Calculated properties

At the r2SCAN meta-GGA level, the neutral Te vacancy (next to 3 Cd and 3 Pb) in Pb2CdTe3 [P-3m1] (relative to the pure elements, supercell of 24 atoms) shows a defect formation energy of 2.25 eV.

At the HSE06 hybrid DFT level, YAu8Al2 [C2/m] shows a D(E) averaged from about 0.4 eV below to about 0.4 eV above EF of 0.228 states/eV per atom.